* In2O6SnSr, (11-20) slab, thickness: approx. 11 Å, indexing: ordered cell: HSEsol EA 4.31 eV